Computed values

compound  space group  functional  result
sodium cadmium plutonium chloride NaCdPuCl₆  P3̄1c, #163  r2SCAN+U  minimum Cd–Cl interatomic distance 2.64 Å; minimum Pu–Cl interatomic distance 2.74 Å; minimum Na–Cl interatomic distance 2.86 Å
palladium gold telluride Pd₈Au₂Te  C2/m, #12  r2SCAN  minimum Pd–Te interatomic distance 2.73 Å; shortest Pd–Pd bond length 2.76 Å; minimum Pd–Au interatomic distance 2.77 Å
cesium erbium hafnium telluride Cs₂Er₂HfTe₆  C2/m, #12  r2SCAN+rVV10  minimum Hf–Te interatomic distance 2.91 Å; minimum Er–Te interatomic distance 3.04 Å; minimum Cs–Te interatomic distance 3.75 Å
vanadium chromium phosphide VCrP₄  Cm, #8  r2SCAN  shortest P–P bond length 2.21 Å; minimum Cr–P interatomic distance 2.34 Å; minimum V–P interatomic distance 2.40 Å
cesium lithium tin chloride CsLiSnCl₆  P312, #149  r2SCAN+rVV10  minimum Sn–Cl interatomic distance 2.45 Å; minimum Li–Cl interatomic distance 2.54 Å; minimum Cs–Cl interatomic distance 3.42 Å
intermetallic BaSr₃Mg₈  R3m, #160  r2SCAN  shortest Mg–Mg bond length 3.21 Å; minimum Sr–Mg interatomic distance 3.76 Å; minimum Ba–Mg interatomic distance 3.80 Å
sodium cerium bismuth sulfide Na₄Ce₃BiS₈  R3̄m, #166  r2SCAN  minimum Bi–S interatomic distance 2.84 Å; minimum Ce–S interatomic distance 2.85 Å; minimum Na–S interatomic distance 2.95 Å
intermetallic CaPd₂Sn  Pmmn, #59  r2SCAN  minimum Pd–Sn interatomic distance 2.71 Å; minimum Ca–Pd interatomic distance 2.95 Å
intermetallic TaCuSn₂  P4/nmm, #129  r2SCAN  minimum Cu–Sn interatomic distance 2.60 Å; shortest Sn–Sn bond length 2.87 Å; minimum Ta–Sn interatomic distance 2.95 Å
intermetallic Ti₃Sn  Pmmn, #59  r2SCAN  shortest Ti–Ti bond length 2.83 Å; minimum Ti–Sn interatomic distance 2.88 Å
intermetallic Nb₂MoAl  P4/mmm, #123  r2SCAN  minimum Nb–Mo interatomic distance 2.78 Å; minimum Nb–Al interatomic distance 2.82 Å
bismuth zinc manganese oxide Bi₂ZnMnO₆  R3, #146  r2SCAN+U  minimum Mn–O interatomic distance 1.90 Å; minimum Zn–O interatomic distance 2.00 Å; minimum Bi–O interatomic distance 2.30 Å
manganese phosphide Mn₃P  Cmcm, #63  r2SCAN  minimum Mn–P interatomic distance 2.37 Å
YbCu4Al8  I4/mmm  r2SCAN  minimum Cu–Al interatomic distance 2.54 Å; shortest Cu–Cu bond length 2.54 Å; minimum Yb–Al interatomic distance 3.03 Å
rubidium magnesium indium bromide RbMgInBr₄  P2₁/m, #11  r2SCAN+rVV10  minimum Mg–Br interatomic distance 2.46 Å; minimum In–Br interatomic distance 3.20 Å; minimum Rb–Br interatomic distance 3.36 Å
CrTi₃V₂(PO₄)₆  R3, #146  r2SCAN+U  minimum P–O interatomic distance 1.50 Å; minimum Ti–O interatomic distance 1.86 Å; minimum Cr–O interatomic distance 1.94 Å; minimum V–O interatomic distance 2.17 Å
intermetallic Ti₄Ta₅Nb₄  C2/m, #12  r2SCAN  minimum Ta–Nb interatomic distance 2.78 Å; minimum Ti–Nb interatomic distance 2.80 Å; shortest Ta–Ta bond length 2.83 Å
MgScAlS4  Imma  r2SCAN  minimum Al–S interatomic distance 2.27 Å; minimum Mg–S interatomic distance 2.56 Å; minimum Sc–S interatomic distance 2.56 Å
intermetallic Nb₅Mo  Cmmm, #65  r2SCAN  minimum Nb–Mo interatomic distance 2.79 Å; shortest Nb–Nb bond length 2.82 Å
thallium rhenium fluoride TlReF₆  C2/m, #12  r2SCAN  minimum Re–F interatomic distance 1.88 Å; minimum Tl–F interatomic distance 2.88 Å
PrAuSb2  P4/nmm  r2SCAN+rVV10  minimum Au–Sb interatomic distance 2.84 Å; shortest Sb–Sb bond length 3.11 Å; minimum Pr–Sb interatomic distance 3.24 Å
potassium lithium copper hydride K₂LiCuH₄  Fddd, #70  r2SCAN  minimum Cu–H interatomic distance 1.65 Å; minimum Li–H interatomic distance 1.84 Å; minimum K–H interatomic distance 2.90 Å
K₂Hg₃V₂O₈(OH)₂  C2/m, #12  r2SCAN  minimum O–H interatomic distance 1.00 Å; minimum V–O interatomic distance 1.67 Å; minimum Hg–O interatomic distance 2.00 Å; minimum K–O interatomic distance 2.71 Å
intermetallic Pd₂NbGa  P4/mmm, #123  r2SCAN  minimum Pd–Ga interatomic distance 2.62 Å; shortest Nb–Nb bond length 2.87 Å
CuGaF5  Immm  r2SCAN+U  minimum Cu–F interatomic distance 1.84 Å; minimum Ga–F interatomic distance 1.85 Å
RbMnUTe5  Pmma  r2SCAN+rVV10  minimum Mn–Te interatomic distance 2.75 Å; shortest Te–Te bond length 3.05 Å; minimum U–Te interatomic distance 3.06 Å; minimum Rb–Te interatomic distance 3.86 Å
LiBiCoF6  P-31c  r2SCAN+U  minimum Li–F interatomic distance 2.02 Å; minimum Co–F interatomic distance 2.03 Å; minimum Bi–F interatomic distance 2.28 Å
bismuth scandium oxide  Pnma, #62  r2SCAN  minimum Sc–O interatomic distance 2.06 Å; minimum Bi–O interatomic distance 2.16 Å
scandium nickel arsenide Sc₂NiAs  Amm2, #38  r2SCAN  minimum Ni–As interatomic distance 2.49 Å; minimum Sc–Ni interatomic distance 2.69 Å
D019 WCo₃  -  r2SCAN  shortest Co–Co bond length 2.48 Å; minimum W–Co interatomic distance 2.54 Å
erbium osmium silicide ErOs₂Si₂  I4/mmm, #139  r2SCAN  minimum Os–Si interatomic distance 2.38 Å; minimum Er–Os interatomic distance 3.16 Å
ZnCrO(AsO4)  Pnma  r2SCAN+U  minimum As–O interatomic distance 1.66 Å; minimum Zn–O interatomic distance 1.88 Å; minimum Cr–O interatomic distance 1.96 Å